{"compound": "Ga2NP", "space_group": "R3m", "system": "+2% strain along [1-100], no Poisson relaxation", "method": "DFT (PBEsol)", "remark": "doubtful", "resistivity at 300 K [μΩ cm]": 52.1}
{"compound": "IrPd3Al4", "space_group": "P4/mmm", "method": "r2SCAN meta-GGA", "resistivity at 300 K [μΩ cm]": 11.1}
{"compound": "Mg2Y3Al", "space_group": "P-3m1", "system": "on the lattice of Mg2Y3In", "method": "DFT (PBEsol)", "resistivity at 300 K [μΩ cm]": 52.2}
{"compound": "Sc2CuAl3", "space_group": "R-3m", "method": "r2SCAN meta-GGA", "resistivity at 300 K [μΩ cm]": 15.7}
{"compound": "HfZrVN3", "space_group": "P63mc", "method": "DFT (PBEsol)", "resistivity at 300 K [μΩ cm]": 46.1}
{"compound": "RhCuAl4", "space_group": "P3m1", "method": "DFT (PBEsol)", "resistivity at 300 K [μΩ cm]": 7.7}
{"compound": "GeSb (germanium antimonide)", "space_group": "Fm-3m", "system": "constrained to the AuSb lattice", "method": "DFT (PBEsol)", "resistivity at 300 K [μΩ cm]": 7.2}
{"compound": "NbVW2", "space_group": "Cmmm", "method": "r2SCAN meta-GGA", "resistivity at 300 K [μΩ cm]": 8.2}
{"compound": "ZrTi3B4", "space_group": "Pmm2", "method": "r2SCAN meta-GGA", "resistivity at 300 K [μΩ cm]": 29.7}
{"compound": "Nb2AuC", "space_group": "P63/mmc", "method": "r2SCAN meta-GGA", "resistivity at 300 K [μΩ cm]": 20.5}
{"compound": "Ta2AsP", "space_group": "Pmc21", "method": "r2SCAN meta-GGA", "resistivity at 300 K [μΩ cm]": 50.8}
{"compound": "Hf4SeS", "space_group": "P-6m2", "method": "DFT (PBEsol)", "resistivity at 300 K [μΩ cm]": 54.8}